InGa5Se5S in Cm, sheet, 1 layer
functional: LDA
remark: doubtful: it includes the strain energy of another functional's geometry
ΔH$_f$: -0.54 eV per atom